r2SCAN run on InSn2I5 (I4/mcm, tetragonal) finished: magnetization M = 0.00 μB per atom
r2SCAN run on Er4PSe3 (Cmmm, orthorhombic) (remark: 4f moments left out) finished: magnetization M = 0.00 μB per atom
r2SCAN run on LiMgPdSn-type TiFeCoAl finished: magnetization M = 0.00 μB per atom
r2SCAN run on YRhCd2 (Cmcm, orthorhombic) finished: magnetization M = 0.00 μB per atom
HSE06 run on Ba(SeCN)2 (C2/c) finished: magnetization M = 0.00 μB per atom
r2SCAN run on InSiS3 (P-31m, trigonal) finished: magnetization M = 0.00 μB per atom
r2SCAN run on PbHo2Te4 (P2/m, monoclinic) (remark: 4f moments left out) finished: magnetization M = 0.00 μB per atom
r2SCAN run on CuRhTe4 (P21/c, monoclinic) finished: magnetization M = 0.00 μB per atom
r2SCAN run on ZrPd6Cu (P4/mmm, tetragonal) finished: magnetization M = 0.00 μB per atom
r2SCAN run on BaLa2PtO5 (P4/mbm) finished: magnetization M = 0.00 μB per atom
HSEsol run on strontium trisulfide (Aea2, orthorhombic) finished: magnetization M = 0.00 μB per atom
r2SCAN run on CaNi47Cu16 (I4/mmm, tetragonal) finished: magnetization M = 0.41 μB per atom
HSEsol run on Ba4Sn11RuO16 (P1, triclinic) finished: magnetization M = 0.00 μB per atom
HSE06 run on silicon monoselenide (I41/amd, tetragonal) finished: magnetization M = 0.00 μB per atom
r2SCAN run on Ta6Ni16Ge7 (Fm-3m, cubic) finished: magnetization M = 0.00 μB per atom
PBEsol run on ZrVP (Pnma, orthorhombic) finished: magnetization M = 0.00 μB per atom
r2SCAN run on Ho2MgTe4 (Fd-3m, cubic) (remark: 4f moments left out) finished: magnetization M = 0.00 μB per atom
r2SCAN+U run on LaCuO3 (R-3c) finished: magnetization M = 0.00 μB per atom
r2SCAN+rVV10 run on Zn(C2H7ON4)(PO4) (P21/c, monoclinic) finished: magnetization M = 0.00 μB per atom
r2SCAN+rVV10 run on Mn2NbS6 (C2/m, monoclinic) (remark: the magnetic order is undecided) finished: magnetization M = 0.00 μB per atom
r2SCAN run on Y2Co3Si (R-3m) (remark: the magnetic order is undecided) finished: magnetization M = 0.46 μB per atom
r2SCAN+rVV10 run on VRe2O9 (Cmc21, orthorhombic) finished: magnetization M = 0.00 μB per atom
r2SCANh run on CoSi31B16P16 (C2, monoclinic) (remark: the magnetic order is undecided) finished: magnetization M = 0.02 μB per atom
r2SCAN run on TiPt7 (I4/mmm, tetragonal) finished: magnetization M = 0.00 μB per atom